rhombohedral diantimony triselenide (space group R-3m, rhombohedral) | optB86b-vdW | density 5.89 g/cm³ | energy above competing phases -42 meV/atom; vs measured: Sb2Se3 (Pnma): density = 5.81 g/cm³ (300 K)
Ir2Zr3Ho (space group Pmc21, orthorhombic), (010) facet | RPBE | adsorption energy of O by RPBE -3.17 eV
Ba2Si5N8 (space group Pmn21, orthorhombic), iron interstitial (Fe_i) | the study of a defect (r2SCAN, against HSE06's band edges) | defect's formation energy in mid-gap, under the growth that favours it 3.85 eV | interstitial's formation energy in mid-gap, from its element 3.85 eV
Re2MoTi3 (space group Cmmm, orthorhombic), (111) facet | r²SCAN | work function 4.30 eV